Simulation summary

Formula, Case, Method, Remark, Highest zone-center phonon [cm-1]
Cu3Au-type VIr₃, at 3 GPa, PBEsol, without LO-TO splitting, 189